Crystal & Space group & Method & Strongest infrared line [cm-1] & Strongest infrared line's intensity [km/mol] & Total infrared intensity [km/mol] & Highest polar longitudinal frequency [cm-1] \\
\hline
triclinic VO(SeO3)·H2O & P-1 & r²SCAN+U+rVV10 and HSE06 & 3474 & 1467 & 7089 & 3692 \\
triclinic AgCuF3 & P-1 & r²SCAN and HSE06 & 480 & 147 & 972 & 551 \\
tetragonal Cu2MgO4 & I41/amd & r²SCAN & 619 & 2094 & 3408 & 744 \\
tetragonal In2Te3 & I41md & r²SCAN+rVV10 and r²SCAN & 142 & 214 & 559 & 209 \\
Ta4Ir5Sb5 & I-4 & r²SCAN & 188 & 1468 & 3865 & 232 \\
Pb2As3O6Br & P21/m & r²SCAN & 614 & 2063 & 8221 & 784 \\
BiMg2AlO6 & R3 & r²SCAN & 484 & 1654 & 7348 & 704 \\
orthorhombic BaSrMnSe3 & Pnma & r²SCAN+rVV10 and HSE06 & 125 & 201 & 1092 & 251 \\
trigonal SrAlGeH & P3m1 & r²SCAN & 825 & 3668 & 7249 & 1375 \\
monoclinic BaMg2Si2O7 & C2/c & r²SCAN & 906 & 692 & 7195 & 1059 \\
PbCl2-type BaBrCl & - & r²SCAN+rVV10 and r²SCAN & 110 & 85.6 & 358 & 189 \\
P2TeS6 & R3 & r²SCAN+rVV10 and r²SCAN & 539 & 1882 & 6181 & 596 \\
tetragonal AlPS4 & P-42c & r²SCAN+rVV10 and r²SCAN & 449 & 1455 & 2055 & 599 \\
CaSn2S5 & Pmmn & r²SCAN+rVV10 and r²SCAN & 307 & 613 & 2464 & 427 \\
tetragonal BaCaMn2O5 & P4/mmm & r²SCAN+U and HSE06 & 522 & 3767 & 9609 & 743 \\
orthorhombic TlSrPS4 & Pnma & r²SCAN+rVV10 and r²SCAN & 567 & 440 & 2035 & 590 \\
monoclinic BiSb7Te12 & C2/m & r²SCAN+rVV10 and r²SCAN & 62 & 3714 & 17199 & 162 \\
CoSeO4·5H2O & P-1 & r²SCAN+U+rVV10 and HSE06 & 3416 & 3199 & 19251 & 3668 \\
monoclinic CdZnS2 & Cm & r²SCAN & 253 & 356 & 1118 & 331 \\
brown phase BaNd2CuO5 & - & r²SCAN and HSE06 & 248 & 1447 & 6852 & 652 \\
HgCd3Te4 & I-42m & r²SCAN+rVV10 and r²SCAN & 132 & 454 & 1029 & 162 \\
orthorhombic Cs2KTiF6 & Immm & r²SCAN+U and HSE06 & 491 & 550 & 2277 & 561 \\
rhombohedral AgBiIn4S8 & R3m & r²SCAN & 200 & 2567 & 6159 & 342 \\
rhombohedral LiNbF6 & R-3 & r²SCAN & 597 & 1070 & 3080 & 716 \\